Compound & Space group & Case & Method & Remark & Result \\
\hline
trigonal WMoS₃Se & P3m1, no. 156 & shear strain of +6.75% between the [11̄00] and [112̄0] directions & PET-OMAD-S+D3(BJ) (machine-learned potential) & - & strain energy per atom 21.54 meV per atom; stress in shear 6.132 GPa \\
trigonal CdHgZnS₃ & P3m1, no. 156 & biaxial ε_∥ = -1.2%, (0001) plane & PBE0 & - & computed minimum direct energy gap 2.021 eV \\
SnGeTe2 & C2/m & - & PET-MAD-S 1.6 (machine-learned potential) & - & V/N 29.8 Å³ per atom \\
MgZn6O7 & C2/m & - & DFT-LDA & - & enthalpy of formation -1.92 eV/atom \\
hexagonal Ba₂Mn₅Ge₃O₁₈ & P6̄, no. 174 & - & r2SCAN meta-GGA & - & largest local magnetic moment (spin contribution) 3.040 μB \\
tetragonal ordered Al₀.₇₅Ga₀.₂₅P & I422, no. 97 & under 3 GPa pressure & r2SCAN meta-GGA & - & mean density of states in a window of roughly ±0.2 eV centred on E_F 0.314 states/eV per atom \\
ZrGeSiN4 & Cm & - & GGA-PBEsol & - & calculated density 5.408 g/cc; unit-cell edge length b 5.984 Å; unit-cell edge length c 5.875 Å; cell angle beta (conventional cell) 123.5 °; ⟨d⟩ from the Zr site to its 6 NNs 2.163 Å \\
rhombohedral RbZn₂BO₃Cl₂ & R32, no. 155 & - & r2SCAN meta-GGA & - & orientationally averaged effective hole mass (harmonic average) 1.996 mₑ \\
trigonal PbSi₇C₈ & P3m1, no. 156 & - & SevenNet-l3i5 (machine-learned potential) & without LO-TO splitting & ω_max(Γ) 894 cm-1 \\
tetragonal Ag₂Li₃F₅ & I4/mmm, no. 139 & under 1.5 GPa pressure & DFT-LDA & - & V/N 9.8 Å³ per atom \\
orthorhombic LiLaVAs₂ & Pmmm, no. 47 & - & PET-OMat-S (machine-learned potential) & - & V/N 19.8 Å³ per atom \\
monoclinic ZrPtS₄ & P2/m, no. 10 & biaxial ε_∥ = +1.5%, (100) plane & PET-OMAD-S+D3(BJ) (machine-learned potential) & - & strain energy per atom 3.575 meV per atom; average in-plane stress (σ_xx + σ_yy)/2 (tensile > 0) 1.999 GPa \\
orthorhombic LuYZrTa & Pmm2, no. 25 & under 2 GPa pressure & r2SCAN meta-GGA & - & mean density of states in a window of roughly ±0.2 eV centred on E_F 0.919 states/eV per atom; Fermi velocity averaged over the Fermi surface 2.674 10⁵ m/s \\
tetragonal ZrTiCo₂Sb₂ & P4̄m2, no. 115 & - & GW (G0W0 from PBE) & - & computed minimum direct energy gap 1.627 eV \\
zircon-type ScPO₄ & I4₁/amd, no. 141 & +1% (001) biaxial strain, out-of-plane dimension fixed & GGA-PBEsol & - & minimum optical phonon frequency ω_min at the Γ point (imaginary modes negative) 129.4 cm-1; average ε_∞ 3.827; isotropically averaged refractive index n(λ → ∞) 1.956; birefringence (n_e − n_o) 0.152 \\
tetragonal KScHf₂O₆ & P4/mmm, no. 123 & - & SCAN & - & computed band gap E_g 2.14 eV \\